compound & case & functional & remark & result \\
\hline
gas-phase reaction CH3C(CH2)NH2 → CH3C(CH2)NH + H & - & optB88-vdW//PBE0-D3(BJ) & - & molar enthalpy of reaction at 298 K 364.5 kJ/mol \\
gas-phase oxidative-addition pathway from W(CO)5 + H2O to WH(OH)(CO)5 & - & ωB97M-V//ωB97X-D3(BJ) & this method missed its lab check on transition metals' reaction enthalpies & enthalpy change from reactants to products at 298 K -32.9 kJ/mol; ΔrG(100 °C, 1 bar) 16.3 kJ/mol; ΔrG(200 °C, 1 bar) 29.3 kJ/mol; ΔrG(300 °C, 1 bar) 42.1 kJ/mol; ΔrG(400 °C, 1 bar) 54.7 kJ/mol \\
gas-phase insertion TiCpCl3 + SiH2 → Ti(SiH2Cl)CpCl2 & - & PW6B95-D3(BJ)//ωB97X-D3(BJ) & the same calculation in ωB97M-V missed its lab check on transition metals' reaction enthalpies & enthalpy change from reactants to products at 298 K -196.1 kJ/mol \\
reaction RhCl(PF3)2(g) + SiH3N(CH3)2(g) → Rh(N(CH3)2)(PF3)2(g) + SiH3Cl(g) (ligand exchange) & - & r2SCAN-D4//ωB97X-D3(BJ) & not checked against measurements & enthalpy change from reactants to products at 298 K 8.9 kJ/mol \\
gas-phase formation of Ti(C2H5)Br3 and Zn(C2H5)Br from TiBr4 and Zn(C2H5)2 via ligand exchange & - & PW6B95-D3(BJ)//ωB97X-D3(BJ) & not checked against measurements & enthalpy change from reactants to products at 298 K -30.8 kJ/mol \\
gas-phase oxidative addition Pt(acac)2 + SiH4 → PtH(SiH3)(acac)2 & acac: acetylacetonate & PW6B95-D3(BJ)//ωB97X-D3(BJ) & the same calculation in ωB97M-V missed its lab check on transition metals' reaction enthalpies & enthalpy change from reactants to products at 298 K -22.7 kJ/mol \\
gas-phase reaction BH3 + HF → BH2F + H2 & - & CCSD(T)//PBE0-D3(BJ) & - & reaction enthalpy change, ΔH_rxn (298 K) -134.2 kJ/mol \\
the gas-phase protolysis Ir(acac)(CO)2 + HI → IrI(CO)2 + Hacac & Hacac: acetylacetone (enol), acac: acetylacetonate & PW6B95-D3(BJ)//ωB97X-D3(BJ) & the same calculation in ωB97M-V missed its lab check on transition metals' reaction enthalpies & enthalpy change from reactants to products at 298 K 58.3 kJ/mol \\
gas-phase reaction SiH3CH2CHCH2 → CH2CHCH2 + SiH3 & - & optB88-vdW//PBE0-D3(BJ) & - & molar enthalpy of reaction at 298 K 276.0 kJ/mol \\
gas-phase reaction Al(C2H5)2Cl → AlH(C2H5)Cl + C2H4 & - & PBE0-D3(BJ) & the same calculation in ωB97M-V missed its lab check & molar enthalpy of reaction at 298 K 138.9 kJ/mol; ΔrS at 298 K, 1 bar 151 J/(mol K) \\
gas-phase reaction Rh(acac)(cod) → Rh(cyclo[CH2CH2CHCHCH2CHCHCH])(acac) + H & acac: acetylacetonate, cod: 1,5-cyclooctadiene & r2SCAN-D4//PBE0-D3(BJ) & not checked against measurements & molar enthalpy of reaction at 298 K 350.4 kJ/mol \\
gas-phase oxidative addition Ru(PhEt) + CH3CH2I → Ru(C2H5)(PhEt)I & PhEt: ethylbenzene & PBE0-D3(BJ)//ωB97X-D3(BJ) (ωB97X-V for some structures) & the same calculation in ωB97M-V missed its lab check on transition metals' reaction enthalpies & enthalpy change from reactants to products at 298 K -303.4 kJ/mol \\
gas-phase silylation SiH2Cl2 + SiH2Cl2 → SiH2ClSiHCl2 + HCl & - & ωB97M-V//ωB97X-D3(BJ) & not checked against measurements & enthalpy change from reactants to products at 298 K 103.4 kJ/mol; ΔrG(100 °C, 1 bar) 105.0 kJ/mol; ΔrG(200 °C, 1 bar) 106.0 kJ/mol; ΔrG(300 °C, 1 bar) 106.8 kJ/mol; ΔrG(400 °C, 1 bar) 107.7 kJ/mol \\
gas-phase reaction NH2CH2CH2NH2 → CH2CHNH2 + NH3 & - & PBE0-D3(BJ) & not checked against measurements & molar enthalpy of reaction at 298 K 36.8 kJ/mol; ΔrS at 298 K, 1 bar 155 J/(mol K) \\
the gas-phase reaction BH2N(CH3)2 → BH2NCH3 + CH3 & - & RPBE//PBE0-D3(BJ) & not checked against measurements & molar enthalpy of reaction at 298 K 314.2 kJ/mol \\
gas-phase reaction HfEt4 → HfHEt3 + C2H4 & - & PBE0-D3(BJ) & not checked against measurements & reaction enthalpy change, ΔH_rxn (298 K) 138.7 kJ/mol; molar reaction entropy Δ_rS_m at 298 K and 1 bar 137 J/(mol K) \\
gas-phase formation of MoH(O)2Br and BH2Br from MoO2Br2 and BH3 via ligand exchange & - & PW6B95-D3(BJ)//ωB97X-D3(BJ) & not checked against measurements & enthalpy change from reactants to products at 298 K 45.9 kJ/mol \\
gas-phase protolysis Rh(acac)3 + CH3OH → Rh(CH3O)(acac)2 + Hacac & Hacac: acetylacetone (enol), acac: acetylacetonate & PW6B95-D3(BJ)//ωB97X-D3(BJ) & the same calculation in ωB97M-V missed its lab check on transition metals' reaction enthalpies & enthalpy change from reactants to products at 298 K 141.3 kJ/mol \\
gas-phase oxidative addition Ir(EtCp) + SiH2Cl2 → IrH(SiHCl2)(EtCp) & - & r2SCAN-D4//ωB97X-D3(BJ) & the same calculation in ωB97M-V missed its lab check on transition metals' reaction enthalpies; strong spin-orbit coupling is left out & enthalpy change from reactants to products at 298 K -360.6 kJ/mol \\
gas-phase reaction WF3 → WF2 + F & - & ωB97M(2)//PBE0-D3(BJ) & spin-orbit coupling is treated only roughly; a ground state's spin is unsure & molar enthalpy of reaction at 298 K 516.9 kJ/mol \\
the gas-phase reaction La(Me-amd)3 + H2O → La(OH)(Me-amd)2 + HMe-amd & Me-amd: N,N'-dimethylacetamidinato & ωB97M-V//PBE0-D3(BJ) & not checked against measurements & reaction enthalpy change, ΔH_rxn (298 K) 4.7 kJ/mol; Gibbs free energy of reaction at 298 K and 1 bar -1 kJ/mol; Gibbs free energy of reaction at 500 K and 1 bar -8 kJ/mol; Gibbs free energy of reaction at 700 K and 1 bar -15 kJ/mol \\
the gas-phase protolysis AlH(CH3)2 + CH3OH → AlH(CH3O)(CH3) + CH4 & - & CCSD(T)//ωB97X-D3(BJ) & - & enthalpy change from reactants to products at 298 K -147.2 kJ/mol \\
gas-phase reaction SiI4 + H2O → SiI3(OH) + HI & - & PBE0-D3(BJ) & - & reaction enthalpy change, ΔH_rxn (298 K) -12.8 kJ/mol; molar reaction entropy Δ_rS_m at 298 K and 1 bar 24 J/(mol K) \\
gas-phase reaction CH3CH2CH2N(CH3)CH3 → CH3N(CH2)CH3 + C2H5 & - & ωB97M(2)//PBE0-D3(BJ) & not checked against measurements & molar enthalpy of reaction at 298 K 338.6 kJ/mol \\
gas-phase oxidative-addition pathway from IrCl(CO)2 + Si2H6 to Ir(SiH3)2Cl(CO)2 & - & PW6B95-D3(BJ)//ωB97X-D3(BJ) & the same calculation in ωB97M-V missed its lab check on transition metals' reaction enthalpies & enthalpy change from reactants to products at 298 K -152.1 kJ/mol \\
vapor-phase SiH2Cl2 addition to MoOCl4 producing Mo(SiH2ClO)Cl5 & - & ωB97M-V//ωB97X-D3(BJ) & not checked against measurements & enthalpy change from reactants to products at 298 K 66.3 kJ/mol; ΔrG(100 °C, 1 bar) 126.2 kJ/mol; ΔrG(200 °C, 1 bar) 143.5 kJ/mol; ΔrG(300 °C, 1 bar) 160.7 kJ/mol; ΔrG(400 °C, 1 bar) 177.8 kJ/mol \\
gas-phase reaction TaF3 → TaF2 + F & - & RPBE//PBE0-D3(BJ) & a ground state's spin is unsure & molar enthalpy of reaction at 298 K 615.1 kJ/mol \\
gas-phase reaction Al(MeCp)I2 → AlHI2 + cyclo[C(CH2)CHCHCHCH] & - & ωB97M(2)//PBE0-D3(BJ) & not checked against measurements & molar enthalpy of reaction at 298 K 207.7 kJ/mol \\
gas-phase protolysis CuCl + HN(CH3)2 → Cu(N(CH3)2) + HCl & - & PBE0-D3(BJ)//ωB97X-D3(BJ) & the same calculation in ωB97M-V missed its lab check on transition metals' reaction enthalpies & enthalpy change from reactants to products at 298 K 146.1 kJ/mol \\
gas-phase reaction ReF6 + H2O → ReF5(OH) + HF & - & ωB97M-V//PBE0-D3(BJ) & not checked against measurements; spin-orbit coupling is treated only roughly & reaction enthalpy change, ΔH_rxn (298 K) 0.3 kJ/mol; Gibbs free energy of reaction at 298 K and 1 bar -1 kJ/mol; Gibbs free energy of reaction at 500 K and 1 bar -2 kJ/mol; Gibbs free energy of reaction at 700 K and 1 bar -4 kJ/mol \\
gas-phase reaction AlCl3 + H2O → AlCl2(OH) + HCl & - & ωB97M(2)//PBE0-D3(BJ) & not checked against measurements & reaction enthalpy change, ΔH_rxn (298 K) 14.5 kJ/mol \\
the gas-phase reaction Ru(chd)(CO)3 → Ru(CO)3 + chd & chd: 1,3-cyclohexadiene & r2SCAN+rVV10//PBE0-D3(BJ) & not checked against measurements & molar enthalpy of reaction at 298 K 279.6 kJ/mol \\